Computed values

Hf on Y's site next to a vacancy of O in cubic Y2O3 (space group Ia-3) (charge -1, on the Y site with 6 O at 2.25 to 2.33 Å) was studied in DFT (r2SCAN) (remark: such values missed their lab check, which had only other elements), where its Y 3d XPS binding energy shift from the pristine host (initial-state approximation, one atom 4.5 Å away from the defect center) equals -0.38 eV, its Y 3d XPS binding energy shift from the pristine host (initial-state approximation, one atom 4.6 Å away from the defect center) equals -0.34 eV and its Y 3d XPS binding energy shift from the pristine host (initial-state approximation, one atom 4.8 Å away from the defect center) equals -0.38 eV.